Q: What does DFT-PBEsol give for rhombohedral Nb2Mn3Ge (R-3m)?
A: The incompressibility is 231 GPa.

Q: What does DFT-PBEsol give for AgCuHgSnS4 (I-4)?
A: The incompressibility is 68 GPa.

Task: estimate the DFT-PBEsol result for hexagonal Ta5As2P3 (P-6m2).
Answer: incompressibility 204 GPa

Q: What does DFT-PBEsol give for trigonal Cd3ZnTe4 (P3m1)?
A: The incompressibility is 43 GPa.

Task: estimate the DFT-PBEsol result for YVIr2Al (I-4m2).
Answer: incompressibility 170 GPa

Q: What does DFT-PBEsol give for tetragonal Fr2LiScBr2Cl4 (I4/mmm)?
A: The incompressibility is 22 GPa.

Task: estimate the DFT (LDA) result for cubic TiAuGa (F-43m).
Answer: incompressibility 145 GPa

Q: What does BEEF-vdW give for trigonal Ir2Ga3 (P-3m1)?
A: The incompressibility is 154 GPa.

Q: What does DFT-PBEsol give for monoclinic Be2Zn4S2Te3Se (C2)?
A: The incompressibility is 64 GPa.

Q: What does PET-MAD-S 1.6 (machine-learned potential) give for Ba2SrPbTe2S2 (P2/m)?
A: The incompressibility is 39 GPa.

Task: estimate the PET-OMat-S (machine-learned potential) result for trigonal TaNbSiC3 (P3m1).
Answer: incompressibility 187 GPa

Q: What does DFT-PBEsol give for MgCd3Pb2O8 (R-3m)?
A: The incompressibility is 127 GPa.

Q: What does DFT-PBEsol give for tetragonal Cs2TlVSe4 (I-42m)?
A: The incompressibility is 18 GPa.

Task: estimate the PET-MAD-S 1.6 (machine-learned potential) result for trigonal TiNbCN (P-3m1).
Answer: incompressibility 255 GPa

Task: estimate the DFT-PBEsol result for rhombohedral BaSr2Al3Sn3H3 (R3).
Answer: incompressibility 43 GPa

Q: What does DFT-HSE06 give for IrAg2CuAl4 (P3m1)?
A: The incompressibility is 122 GPa.